Computed values

Formula; System; Method; Remark; ω_shear (rigid layers) [1/cm]; Rigid-layer breathing mode frequency [1/cm]
a bilayer of GaSe-type Ga2SSe (S-Ga-Ga-Se from the bottom) on GaSe-type Ga2SSe (Se-Ga-Ga-S from the bottom) in AbbA BaaB stacking; sites lettered from the bottom, anions in capitals; rev-vdW-DF2; not checked against measurements; 14.1; 28.0
a parallel bilayer of MgI2 in AbC BcA stacking; sites lettered from the bottom, anions in capitals; rev-vdW-DF2; not checked against measurements; 12.3; 25.9